Simulation summary

Compound & Symmetry & Case & Method & Remark & Phonon-limited basal-plane resistivity at 300 K [μΩ·cm] & ρph(300 K) along c [μΩ·cm] & λep & Electron MFP at 300 K [nm] & experiment \\
\hline
ZnAg & P-3m1 & - & PBEsol & - & 5.780 & 4.097 & 0.310 & 19.87 & ZnAg (phase not stated): resistivity = 6.2 μΩ cm (298 K) \\
TiAlB4 & P6/mmm & 2 + 2 superlattice & r2SCAN & - & 10.10 & 15.53 & 0.307 & 15.76 & - \\
ordered Ta0.5Nb1.5CN & P3m1 & - & r2SCAN & - & 25.45 & 71.71 & 0.537 & 3.940 & - \\
CaMg2Pt2 & I4/mmm & on the lattice of CaMg2Au2 & r2SCAN & - & 15.10 & 4.867 & 0.236 & 17.58 & - \\
CoPdP & P4/nmm & - & PBEsol & - & 24.77 & 21.48 & 0.127 & 17.59 & - \\
AuAg2Zn & I4/mmm & - & r2SCAN & - & 5.684 & 5.564 & 0.358 & 16.09 & - \\
LaCu3 & R-3m & on the lattice of SrCu3 & PBEsol & - & 31.33 & 68.16 & 0.669 & 3.318 & - \\
WPd4 & I4/m & on the lattice of WNi4 & r2SCAN & - & 9.955 & 8.978 & 0.239 & 11.72 & - \\
CaY2SnC & P4/mmm & - & PBEsol & doubtful & 53.88 & 40.49 & 0.131 & 21.19 & - \\
TiZr2Si2 & P4/mbm & on the lattice of TiTa2Si2 & r2SCAN & - & 35.73 & 29.13 & 0.419 & 3.864 & - \\
BaPtSn3 & I4mm & on the lattice of BaPtGe3 & PBEsol & - & 14.28 & 19.69 & 0.314 & 12.19 & - \\
PdNiGe & P4/nmm & - & PBEsol & - & 11.63 & 12.51 & 0.119 & 25.30 & - \\